Task: estimate the PET-OMat-S (machine-learned potential) result for a neutral Ga-on-La antisite in La2Au4Ga3Sb (P-4m2, #115) (30-atom host supercell, chemical potentials taken from the elemental phases).
Answer: E_form 3.20 eV

Task: estimate the PET-OMat-S (machine-learned potential) result for a neutral Cu-on-V antisite in Cu3VS4 (I-42m) (32-atom cell, from the pure elements).
Answer: E_form 2.73 eV

Q: What does PET-OMat-S (machine-learned potential) give for a neutral C interstitial in Ce2NiGa10 (I4/mmm) (26-atom cell, from the pure elements)?
A: The E_form is 2.15 eV.

Task: estimate the DFT-LDA result for a neutral P vacancy (site 2 of 8) in In3Ga4AlP8 (Pm) (32-atom cell, from the pure elements) (remark: doubtful: it includes the strain energy of another functional's geometry).
Answer: E_form 3.68 eV

Q: What does HSE06 hybrid DFT give for the neutral Ti self-interstitial in CaPbTi2O6 (Amm2, #38) (40-atom host supercell, chemical potentials taken from the elemental phases) (remark: doubtful: it includes the strain energy of another functional's geometry)?
A: The E_form is 3.05 eV.

Q: What does HSE06 hybrid DFT give for a neutral In-on-Y antisite in CaYPt4In2 (P-6m2, #187) (32-atom host supercell, chemical potentials taken from the elemental phases) (remark: doubtful: it includes the strain energy of another functional's geometry)?
A: The E_form is 2.36 eV.

Task: estimate the SevenNet-0 (machine-learned potential) result for a neutral S vacancy (site 1 of 2) in Zn3SSe2 (P3m1) (36-atom cell, from the pure elements).
Answer: E_form 3.80 eV

Q: What does r2SCAN meta-GGA give for a neutral Fe-on-P antisite (9-fold site) in ZrFe6P4 (P-6m2) (33-atom cell, from the pure elements)?
A: The E_form is 4.38 eV.

Q: What does PET-OMat-S (machine-learned potential) give for a neutral Te-on-Ag antisite in AgAlSiTe4 (I-4, #82) (35-atom host supercell, chemical potentials taken from the elemental phases)?
A: The E_form is 1.75 eV.

Q: What does DFT (PBEsol) give for a neutral Ba vacancy in BaSr2Zn (C2/m) (32-atom cell, from the pure elements)?
A: The E_form is 1.60 eV.

Task: estimate the optB88-vdW result for neutral C at an interstitial site in W2MoCrN4 (P-6m2, #187) (32-atom host supercell, chemical potentials taken from the elemental phases) (remark: doubtful: it includes the strain energy of another functional's geometry).
Answer: E_form 4.29 eV

Q: What does r2SCAN+SOC give for a neutral Al-on-Cu antisite (13-fold site) in IrAgCu2Al4 (P3m1, #156) (32-atom host supercell, chemical potentials taken from the elemental phases)?
A: The E_form is 0.34 eV.

Q: What does r2SCAN+D3(BJ)-ATM give for a neutral vanadium-on-Ta antisite (site 1 of 2) in Ta2NbV2N5 (P3m1, #156) (40-atom host supercell, chemical potentials taken from the elemental phases)?
A: The E_form is 0.02 eV.

Q: What does r2SCAN meta-GGA give for a neutral Sc vacancy (site 2 of 3) in Sc5ZrIn4 (P4/mmm) (40-atom cell, from the pure elements)?
A: The E_form is 1.33 eV.

Q: What does PET-OMAD-S (machine-learned potential) give for a neutral Ge vacancy (site 1 of 5) in SnGe5Se3Te3 (Cm) (36-atom cell, from the pure elements)?
A: The E_form is 0.27 eV.

Task: estimate the PET-OMat-S (machine-learned potential) result for a neutral S vacancy (site 5 of 6) in ScIn3S6 (P2_1/m, #11) (40-atom host supercell, chemical potentials taken from the elemental phases).
Answer: E_form 1.91 eV

Q: What does PET-MAD-S 1.6 (machine-learned potential) give for a neutral Ag-on-Pd antisite (site 1 of 4) in Pd8AgZn2 (C2/m, #12) (33-atom host supercell, chemical potentials taken from the elemental phases)?
A: The E_form is 0.20 eV.

Q: What does SOGGA give for a neutral Cu vacancy in Ba2CuSn3 (Fmmm, #69) (24-atom host supercell, chemical potentials taken from the elemental phases) (remark: doubtful: it includes the strain energy of another functional's geometry)?
A: The E_form is 0.42 eV.

Q: What does r2SCAN meta-GGA give for a neutral O vacancy (site 3 of 3) in Hf3VO8 (C2/m, #12) (36-atom host supercell, chemical potentials taken from the elemental phases)?
A: The E_form is 4.74 eV.

Q: What does r2SCAN meta-GGA give for neutral Ar at an interstitial site in Mg12AuIn3 (P4/mmm, #123) (32-atom host supercell, chemical potentials taken from the elemental phases)?
A: The E_form is 5.02 eV.

Task: estimate the r2SCAN+SOC result for a neutral Y vacancy (3-fold site) in Y8CTe3S3 (R-3m, #166) (30-atom host supercell, chemical potentials taken from the elemental phases) (remark: doubtful: it includes the strain energy of another functional's geometry).
Answer: E_form 1.75 eV

Task: estimate the HSE06 hybrid DFT result for a neutral Al vacancy in V7Al (Cmmm, #65) (32-atom cell, Al-rich growth conditions) (remark: doubtful: it includes the strain energy of another functional's geometry).
Answer: E_form 3.59 eV

Q: What does DFT (PBEsol) give for a neutral In-on-Ca antisite in Ca6InO8 (Fm-3m, #225) (30-atom host supercell, chemical potentials taken from the elemental phases)?
A: The E_form is 1.33 eV.

Q: What does PET-OMat-S (machine-learned potential) give for a neutral Mn vacancy in MnAu4Al2 (I4/mmm, #139) (28-atom host supercell, chemical potentials taken from the elemental phases)?
A: The E_form is 0.56 eV.

Q: What does DFT-LDA give for a neutral Se vacancy (next to 3 Sb) in a sheet of InSbSSe2 (35-atom cell, from the pure elements) (remark: doubtful: it includes the strain energy of another functional's geometry)?
A: The E_form is 1.83 eV.

Task: estimate the PET-OMat-S (machine-learned potential) result for a neutral Pt vacancy in cubic Laves phase YbPt2 (24-atom cell, Yb-rich growth conditions).
Answer: E_form 0.57 eV

Task: estimate the HSE06+D3(BJ) result for the neutral Sb self-interstitial in HSbS2 (P-1, #2) (32-atom host supercell, chemical potentials taken from the elemental phases) (remark: doubtful: it includes the strain energy of another functional's geometry).
Answer: E_form 1.65 eV

Q: What does r2SCAN+SOC give for a neutral Zr vacancy (14-fold site) in Zr2Ga (P6_3/mmc, #194) (36-atom cell, Ga-rich growth conditions) (remark: doubtful: it includes the strain energy of another functional's geometry)?
A: The E_form is 0.38 eV.

Task: estimate the r2SCAN+SOC result for a neutral Se vacancy (site 2 of 3) in Cd2Hg2SSe3 (P3m1) (32-atom cell, from the pure elements) (remark: doubtful: it includes the strain energy of another functional's geometry).
Answer: E_form 1.97 eV

Task: estimate the r2SCAN+SOC result for a neutral Sb-on-Te antisite (site 1 of 2) in La8SnSb3Te4 (R-3m) (32-atom cell, from the pure elements) (remark: doubtful: it includes the strain energy of another functional's geometry).
Answer: E_form 0.66 eV

Q: What does r2SCAN+SOC give for a neutral Ge vacancy (4-fold site) in TiCoGe2 (P4/nmm) (32-atom cell, from the pure elements) (remark: doubtful: it includes the strain energy of another functional's geometry)?
A: The E_form is 2.60 eV.

Task: estimate the r2SCAN-L result for a neutral Sn-on-Au antisite (site 5 of 5) in Au5GaSn4 (P1, #1) (30-atom host supercell, chemical potentials taken from the elemental phases) (remark: doubtful: it includes the strain energy of another functional's geometry).
Answer: E_form 0.83 eV